DFT results

crystal  space group  method  result
Ca3Bi2Te6  R-3m, rhombohedral  r2SCAN+rVV10  modulus of hydrostatic compression 32.9 GPa
MgSnTeO6  P-31c, trigonal  HSE06  theoretical min. direct gap 4.20 eV; theoretical Eg^SOC 4.11 eV; theoretical smallest direct gap including spin–orbit coupling (SOC) 4.20 eV